First-principles data

| crystal | symmetry | system | functional | remark | ¹⁷⁷Hf isotropic hyperfine parameter a_iso [MHz] | ¹⁷⁷Hf dipolar HFC A_dip (A∥ = A_iso + 2A_dip) [MHz] |
|---|---|---|---|---|---|---|
| ferroelectric orthorhombic hafnium oxide | - | Sr at the Hf position complexed with a vacancy on the O sublattice, charge +1, spin 1/2, on the O site with 3 Hf at a mean 2.10 Å, about C1 symmetry, nucleus: Hf with 7 O at 2.09 to 2.24 Å, 3.79 Å from the atom with the most spin | r2SCAN on HSE06 geometries | this charge is never the stable one; the electron may be partly the host's own; the isotropic part lacks core polarization | -12.0 | 1.09 |
| ordered Hf0.5Zr0.5O2 | Pc | Y at the Zr position, polar orthorhombic phase, Hf and Zr in alternate (001) planes, charge +1, spin 1, about C1 symmetry, nucleus: Hf with 7 O at 2.05 to 2.22 Å, 3.69 Å from the atom with the most spin | DD-PBE0 on HSE06 geometries | a lower, rearranged state exists; the isotropic part lacks core polarization | -10.7 | 0.33 |
| tetragonal hafnium silicate | I41/amd | La at the Hf position complexed with Y at the Hf position, charge 0, spin 1, about C1 symmetry, nucleus: Hf with 8 O at 2.03 to 2.29 Å, 2.09 Å from the atom with the most spin | PBEsol on HSE06 geometries | the defect's images may have set the spin's place; the isotropic part lacks core polarization | -6.13 | -0.21 |